Benchmark for Gd3Ni7B2 (P63/mmc)

Lattice constant a
- calculated, PBE+U: 5.12 Å
- expt.: 5.118 Å (298 K)

Lattice constant c
- calculated, PBE+U: 14.36 Å
- expt.: 14.342 Å (298 K)
- expt.: 14.26 Å (298 K)

Net moment
- calculated, r2SCAN: 0.598 μB/atom
- calculated, PBE+U: 1.785 μB/atom
- expt.: 1.74 μB (saturation moment per atom, 4.2 K, at 7 T)